First-principles data

Bi2Sn2Se2S3 (space group Pnma, #62) (spin-unpolarized) was studied in r²SCAN+rVV10, where its enthalpy of formation equals -0.4 eV per atom.